We ran rev-vdW-DF2 with HSE06 band edges on interstitial Na in zinc telluride (ZnTe) in F-43m (with the pure elements as reservoirs) (remark: a lower state may be missing; not checked against measurements) and found that its formation energy with Fermi level in mid gap is 0.06 eV and its most stable charge with Fermi level in mid gap is 1 e. We ran r2SCAN with HSE06 band edges on substitutional Ta on the Dy site in dysprosium oxide (Dy2O3) in Ia-3 (on the 24d site with 6 O neighbours at a mean 2.28 Å, with the pure elements as reservoirs) (remark: the guest's 4f shell is frozen; not checked against measurements) and found that its formation energy with Fermi level in mid gap is 0.54 eV and its most stable charge with Fermi level in mid gap is 2 e. We ran rev-vdW-DF2 with HSE06 band edges on interstitial H in GeAsSe in Pnna (with the pure elements as reservoirs) (remark: a lower state may be missing; not checked against measurements) and found that its formation energy with Fermi level in mid gap is 0.69 eV and its most stable charge with Fermi level in mid gap is 1 e. We ran HSE on substitutional Zn on the Zr site in zircon-type ZrSiO4 (with the pure elements as reservoirs) (remark: a hybrid suits this metal reservoir poorly; not checked against measurements) and found that its formation energy with Fermi level in mid gap is 8.03 eV, its most stable charge with Fermi level in mid gap is -2 e, its formation energy with Fermi level at valence band top (charge 0) is 12.08 eV and its formation energy with Fermi level at valence band top (charge -2) is 14.48 eV. When substitutional Sn on the Sb site in alpha-Sb2Te3 (with the pure elements as reservoirs) is calculated with r2SCAN+rVV10 with HSE06 band edges (remark: an unsure finite-size correction; not checked against measurements), the formation energy with Fermi level in mid gap is -0.44 eV and the most stable charge with Fermi level in mid gap is -1 e. We ran HSE on substitutional La on the B site in cubic BAs (with the pure elements as reservoirs) (remark: not converged with the cell's size; a hybrid suits this metal reservoir poorly; not checked against measurements) and found that its formation energy with Fermi level in mid gap is 5.19 eV, its most stable charge with Fermi level in mid gap is 0.00 e, its formation energy with Fermi level at valence band top (charge +1) is 4.82 eV and its formation energy with Fermi level at valence band top (charge 0) is 5.19 eV. We ran rev-vdW-DF2 with HSE06 band edges on Br on O's site in bixbyite In2O3 in Ia-3 (with the pure elements as reservoirs) (remark: not converged with the cell's size; not checked against measurements) and found that its formation energy with Fermi level in mid gap is 3.00 eV and its most stable charge with Fermi level in mid gap is 1 e. We ran rev-vdW-DF2 with HSE06 band edges on substitutional Hf on the Ge site in ordered Ge0.25Si0.75 in P-4m2 (an ordered alloy, with the pure elements as reservoirs) (remark: not checked against measurements) and found that its formation energy with Fermi level in mid gap is 2.50 eV and its most stable charge with Fermi level in mid gap is 0.00 e. When Cl on N's site in h-BN in P63/mmc (with the pure elements as reservoirs) is calculated with r2SCAN+rVV10 with HSE06 band edges (remark: not converged with the cell's size; not checked against measurements), the formation energy with Fermi level in mid gap is 7.15 eV and the most stable charge with Fermi level in mid gap is 0.00 e. We ran HSE on substitutional Y on the Ba site in tetragonal BaTiO3 in P4mm (with the pure elements as reservoirs) (remark: the perfect host is probably unstable at 0 K; a hybrid suits this metal reservoir poorly; not checked against measurements) and found that its formation energy with Fermi level in mid gap is -2.13 eV, its most stable charge with Fermi level in mid gap is 1 e, its formation energy with Fermi level at valence band top (charge +1) is -3.81 eV and its formation energy with Fermi level at valence band top (charge 0) is -0.49 eV. We ran rev-vdW-DF2 with HSE06 band edges on interstitial Li in diamond cubic Si in Fd-3m (with the pure elements as reservoirs) (remark: a lower state may be missing; not checked against measurements) and found that its formation energy with Fermi level in mid gap is 0.01 eV and its most stable charge with Fermi level in mid gap is 1 e. We ran r2SCAN with HSE06 band edges on substitutional In on the Ge site in alpha-quartz GeO2 in P3_121 (with the pure elements as reservoirs) (remark: not converged with the cell's size; not checked against measurements) and found that its formation energy with Fermi level in mid gap is 2.55 eV and its most stable charge with Fermi level in mid gap is -1 e.